Calculated properties

formula & space group & case & method & remark & result \\
\hline
amorphous InZnO_x (In/Zn = 5/1) & - & O atom (bonded to 3 In and 1 Zn; 3.92 Å from the defect) at interstitial H (charge -1; as H on metal; nearest metals In at 1.9 Å, In at 1.9 Å, Zn at 2.8 Å, Zn at 2.9 Å and In at 3.1 Å) & HSE06 on r2SCAN geometries & such values missed their lab check; a learned potential made the glass; usually not the lowest form at this charge; includes a lasting rearrangement of the glass; the sign means little, as η is near 1 & ¹⁷O C_Q 1.52 MHz \\
the gas-phase dissociative ionization e⁻ + CH2Br → CHBr⁺ + H + 2 e⁻ & - & - & B2GP-PLYP-D3(BJ)//ωB97X-D3(BJ) & not checked against measurements & thermodynamic threshold energy at 0 K 13.24 eV \\
amorphous SiO$_2$ with 4.1×10¹⁴ OH/cm² & - & reaction O-H* + PH2(tBu) → O-PH(tBu)* + H2 (PH2(tBu) = (tert-butyl)phosphine), 1.45 nm² cell, gas at 10 Pa & transition-state theory on ωB97M-V//r2SCAN+rVV10 & r2SCAN+rVV10 missed its lab check on sticking probabilities; one patch of a glass that a learned potential made; the slab has a lower form; with estimated vibrations & Arrhenius E$_a$ of the reaction from the adsorbed state at 250 °C 2.96 eV; log10 of the forward rate constant from the adsorbed state (s⁻¹) at 250 °C -17.3; log10 of the reverse rate constant in s⁻¹ at 250 °C -11.6; log10 of the reactive uptake coefficient at 250 °C -27.0 \\
aqueous-phase hydrolysis of the Si-O linkage by water in the Si(OSiH$_3$)F$_2$-OSiH$_3$ cluster representing SiO$_2$ & - & 3 further explicit waters, in pure water, an alternative to the lowest path found, associative path & ωB97M-V/SMD//B3LYP-D4 & this method missed its lab check & overall free-energy barrier ΔG‡ (25 °C, largest climb from the reactants or any earlier minimum) 45.4 kJ mol⁻¹ \\
wurtzite beryllium oxide & - & interstitial Co (Co$_{i}$) & HSE06 & a lower state may be missing; a further charge may be stable; this method missed its lab check & most positive stable charge 3 e; lowest thermodynamically stable charge state -3 e \\
Ta & Im-3m & H migration by the interstitial mechanism & RPBE on rescaled r2SCAN geometries & the same calculation in r2SCAN missed its lab check on activation energies & 3D migration energy barrier E$_m$ without zero-point correction 0.18 eV; 3D diffusion barrier with r2SCAN zero-point correction 0.14 eV \\
gas-phase reaction Sn(OiPr)2 → Sn(OiPr) + OiPr & - & - & a collision-limit estimate on r2SCAN-D4//PBE0-D3(BJ) & not checked against measurements & log10(k∞,max/s⁻¹) at 200 °C -17.5; log10(k∞,max/s⁻¹) at 300 °C -10.9; log10(k∞,max/s⁻¹) at 400 °C -6.4 \\
dissociation of GaF$_3$ into GaF$_2$ and F in the gas phase & - & - & CCSD(T)//ωB97X-D3(BJ) & not checked against measurements & bond dissociation energy D_0 5.25 eV \\
NH adsorbate on PtSi(011) with Si termination, indexed with axes b < a < c & - & - & r2SCAN+rVV10//rev-vdW-DF2 & the same calculation in rev-vdW-DF2 missed its lab check; the surface itself rearranges & formation energy relative to NH$_3$(g) and H$_2$(g) 0.17 eV \\
one Mo atom filling a monovacancy 4.7 Å beneath the Al(111) surface & - & - & rev-vdW-DF2 & - & perpendicular height of molybdenum measured from the outermost atoms of the clean surface -4.81 angstrom; shift of Mo from its lattice site 0.11 angstrom; minimum Mo–Al interatomic distance 2.78 angstrom; q$_{Bader}$(Mo) -1.30 e; maximum host-atom displacement Δr$_{max}$ 0.16 angstrom \\
polar orthorhombic (Pca21) Hf$_{0.5}$Zr$_{0.5}$O$_2$ with Ti on 6.25% of the cation sites & - & (001) film at -2% biaxial strain, one quasi-random Hf15Zr15Ti2O64 cell, single domain, axis 1 the long one and 3 along the polarization as counted from fluorite & GGA-PBEsol & not checked against measurements & piezoelectric coefficient e$_{33}$ -0.78 C m⁻²; piezoelectric coefficient e$_{31}$ -1.06 C m⁻²; piezoelectric coefficient e$_{32}$ -1.76 C m⁻²; piezoelectric coefficient e$_{15}$ -0.10 C m⁻²; piezoelectric coefficient e$_{24}$ 0.93 C m⁻² \\
amorphous MoO$_3$ with 4.1 OH/nm² (model of the native oxide on Mo) & - & MoF6 adsorbed, 1.46 nm² cell, gas at 10 Pa & transition-state theory on HSE06-D3(BJ)//r2SCAN+rVV10 & not checked against measurements; one patch of a glass that a learned potential made & log10 of the equilibrium fractional coverage by the intact molecule at 250 °C, ignoring reactions -13.9 \\
CH$_3$NH$_2$* → CH$_3$* + NH$_2$* on Ru(0001) & - & - & r2SCAN+rVV10//rev-vdW-DF2 & the same calculation in rev-vdW-DF2 missed its lab check & E$_a$ from the adsorbed reactant 2.07 eV; transition-state energy relative to the gas-phase reactant 0.55 eV \\
MoO$_2$Cl$_2$ adsorbate on Mo(111) & - & - & rev-vdW-DF2 & some starts fell apart, so it may be short-lived & shortest Mo(adsorbate)–Mo(surface) bond length 2.62 angstrom; nearest surface Mo distance from adsorbate Cl 2.52 angstrom; nearest surface Mo distance from adsorbate O 1.86 angstrom; Mo–Cl bond length in the adsorbate 2.56 angstrom; longest Mo–O bond in the adsorbed species 2.01 angstrom \\
Sb_4 cluster supported on a WS$_2$ monolayer & - & lowest form found, unreacted with the surface & r2SCAN+rVV10 & this method missed its lab check & energy gain per atom on clustering of isolated adatoms (positive if clustering is favourable) 2.17 eV; single-atom removal energy, referenced to an isolated adatom on the surface 3.62 eV; average binding energy per atom of the supported cluster, free-atom reference (positive = bound) 2.41 eV; splitting energy into 2-atom + 2-atom adsorbed clusters 3.32 eV \\
gaseous [IrCl(cod)]2 & - & cod: 1,5-cyclooctadiene & ωB97M-V//PBE0-D3(BJ) & - & spin multiplicity of the ground state 1 \\